| Formula | System | Functional | Remark | Result |
|---|---|---|---|---|
| a-In-Zn-O (cation ratio In:Zn = 1:1) | O atom (bonded to 3 In and 1 Zn at 2.12 to 2.35 Å), pristine, quenched model 3 | r2SCAN meta-GGA | such values missed their lab check; a learned potential made the glass | quadrupole coupling C_Q of ¹⁷O 3.63 MHz; field-gradient asymmetry η 0.48 |
| H2/Ru(0001) with 1.9 acac nm⁻² preadsorbed | 1.59 nm² cell, acac: acetylacetonate | rev-vdW-DF2 | this method missed its lab check on clean surfaces; an adsorbed state may be short-lived | adsorption energy (negative if bound) -0.45 eV |